| Compound | Symmetry | Theory | Bulk modulus [GPa] |
|---|---|---|---|
| BaMoPO6 | P312, No. 149 | MACE-MPA-0 (machine-learned potential) | 97 |
| CrBiSe2 (chromium bismuth selenide) | R-3m, No. 166 | PBEsol | 66 |